Calculated properties

With DFT (PBEsol), we obtain for trigonal scandium aluminum oxide Sc3AlO6 (P-3m1) a bulk modulus of 176 GPa.